DFT results

[LAK ΔSCF on r2SCAN geometries] indium gallium oxide (amorphous, 1 In per 1 Ga), no defects (remark: such values missed their lab check; a learned potential made the glass): change in the mean binding-energy difference O 1s less Ga 2p (relative to crystalline β-Ga2O3, mean over 4 quenched samples) = -0.28 eV, change in the mean binding-energy difference O 1s less Ga 2p (relative to crystalline β-Ga2O3, lowest of 4 quenched samples) = -0.35 eV, change in the mean binding-energy difference O 1s less Ga 2p (relative to crystalline β-Ga2O3, highest of 4 quenched samples) = -0.17 eV, 1-standard-deviation spread of the change in the mean oxygen 1s minus gallium 2p binding energy difference over 4 quenched samples = 0.09 eV, change in the mean binding-energy difference O 1s less In 3d (relative to crystalline In2O3, mean over 4 quenched samples) = 0.06 eV, change in the mean binding-energy difference O 1s less In 3d (relative to crystalline In2O3, lowest of 4 quenched samples) = 0.01 eV
[PBEsol] wurtzite AlN doped with 33.3% Sc on the cation sites, (0001) film, ε_xx = ε_yy = 0%, single SQS cell (Al32Sc16N48) (remark: not checked against measurements): lattice parameter a = 3.268 Å, c-axis lattice constant = 4.975 Å
[r2SCAN] Ir [Fm-3m], interstitial H, most stable site, H next to 6 Ir: lowest of the three local vibrational mode energies of H (host atoms fixed) = 57 meV, energy quantum of the second-highest of the three localised hydrogen vibrations with the host held fixed = 57 meV, vibrational quantum hν of H in a rigid host (stiffest of three modes) = 57 meV
[r2SCAN on HSE06 geometries] β-Si3N4 [P63/m], P on Si's site next to interstitial O, charge 0, spin 1/2, about Cs symmetry, nucleus: N with 3 Si at 1.74 to 1.75 Å, 2.8 Å from the atom with the most spin, mean of 2 alike: ¹⁴N nuclear quadrupole coupling constant = -1.79 MHz, local spin population from Voronoi analysis = 0.071 electrons